TASK on r²SCAN geometries run on Si3Ge (space group P-4m2) in which Se replaces 2.08% of the Si atoms (7.5×10²⁰ cm⁻³), ordered alloy host, neutral dopants in a periodic supercell, site with 2 Si and 2 Ge neighbors, lattice fixed at undoped r2SCAN values, C2v site, without spin-orbit coupling (remark: not checked against measurements; another form is close in energy, and other methods may prefer it; its carriers are neither clearly free nor bound) finished: calculated change in the band gap on doping (between the host-like band edges) = 0.035 eV
r²SCAN run on heavily doped SiGe (F-43m) with 3.12% substitution of Ge by V ([V] = 7.3×10²⁰ cm⁻³), ordered alloy supercell, periodic charge-neutral doping, pristine r2SCAN lattice constants, SOC not included (remark: the same calculation in HSE06 missed its lab check) finished: calculated change in the band gap on doping (between the host-like band edges) = 0.137 eV
TASK on r²SCAN geometries run on BP (F-43m) with 3.12% of the P atoms replaced by Te (1.3×10²¹ cm⁻³), periodic charge-neutral doping, pristine r2SCAN lattice constants, SOC not included (remark: the same calculation in HSE06 missed its lab check) finished: calculated change in the band gap on doping (between the host-like band edges) = -0.057 eV
LAK on r²SCAN geometries run on F-43m GaAs containing 6.9×10²⁰ cm⁻³ of Tl_Ga defects (3.12% of Ga sites), periodic charge-neutral doping, pristine r2SCAN lattice constants, SOC not included (remark: the same calculation in HSE06 missed its lab check) finished: calculated change in the band gap on doping (between the host-like band edges) = -0.055 eV